{"formula": "MnCoB4", "sg": "#25", "case": "under biaxial strain of -1.2% in the (001) plane", "xc": "CHGNet 0.3.0 (machine-learned potential)", "elastic strain energy [meV atom⁻¹]": 2.988, "mean biaxial stress (tension positive) [GPa]": -4.733}
{"formula": "tetragonal tungsten trioxide", "sg": "#129", "case": "under biaxial strain of -2% in the (001) plane", "xc": "r²SCAN", "remark": "doubtful", "hole conductivity effective mass (directional harmonic mean) [mₑ]": 1.547}